Co3In2P4 [Pm] / r²SCAN+rVV10 / formation energy: -0.37 eV/atom